Computed values

Q: What does r²SCAN give for HfPdSb (P-62m, hexagonal) (biaxial ε∥ = +1%, (0001) plane)?
A: The average volume per atom is 19.6 Å³/atom.

Task: estimate the SOGGA result for RuMo4Ni (P3m1, trigonal) (at a pressure of 7.5 GPa).
Answer: density of states N(E) averaged over approximately EF ± 0.2 eV 0.924 states/eV per atom

Q: What does SCAN give for copper aluminium ditelluride (CuAlTe2) (P42/m, tetragonal)?
A: The electron band mass is 0.57 m₀.

Q: What does PET-OMAD-S (machine-learned potential) give for HfNi2Si2 (I4/mmm, tetragonal) (under uniaxial strain of +1% in the [110] direction, other dimensions fixed)?
A: The strain energy is 0.993 meV atom⁻¹ and the axial stress under uniaxial loading (tensile positive) is 2.359 GPa.

Q: What does PET-OMat-S (machine-learned potential) give for Al4B3Sb7 (Imm2)?
A: The Voigt–Reuss–Hill shear modulus is 37.15 GPa, the Young's modulus (Voigt–Reuss–Hill average) is 93.07 GPa, the Poisson's ratio (Hill) is 0.253, the Vickers hardness (empirical model) is 5.610 GPa, the aggregate compressional wave velocity VP is 4.859 km/s and the isotropic aggregate VS is 2.796 km/s.

Task: estimate the PET-MAD-S 1.6 (machine-learned potential) result for Sn3S4Te2 (P3m1, trigonal) (remark: doubtful: it includes the strain energy of another functional's geometry).
Answer: formation enthalpy -0.32 eV atom⁻¹

Q: What does PET-MAD-S 1.6 (machine-learned potential) give for W4MoGe3 (I4/mcm, tetragonal)?
A: The formation enthalpy is 0.16 eV atom⁻¹.

Q: What does HSE06 give for Mn2Cl2BrI (R3m) (+1% uniaxial strain along [0001])?
A: The calculated band-gap energy is 2.90 eV.

Q: What does HSE06 give for HfPd2Cu (I4/mmm)?
A: The density of states N(E) averaged over approximately EF ± 0.2 eV is 0.300 states/eV per atom and the mean Fermi speed is 6.841 10⁵ m/s.

Q: What does PBEsol+DMFT give for CuIn2PtO6 (R3)?
A: The largest paramagnetic-state d-shell local moment at long times is 0.917 μ_B and the maximum short-time (τ = 0) d-shell moment is 0.973 μ_B.

Task: estimate the HSE06 result for Nb5In3 (Cmmm).
Answer: average volume per atom 18.9 Å³/atom

Task: estimate the r²SCAN+D3(BJ) result for C7H7NO3Se (P-1, triclinic).
Answer: formation enthalpy -0.12 eV atom⁻¹